SnSb2Te4, neutral Te-on-Sn antisite in a sheet, 28-atom cell
functional: PBE+D3
calculated occupied-unoccupied gap: 0.000 eV

hexagonal molybdenum ditelluride, neutral Mo vacancy (VMo), biaxially strained by +1% in the (0001) plane, cell of 24 atoms
functional: HSEsol
calculated occupied-unoccupied gap: 0.025 eV